{"compound": "CaZn(SeCN)4", "space_group": "P1, #1", "method": "DFT-r2SCAN", "formation energy per atom [eV per atom]": -0.08}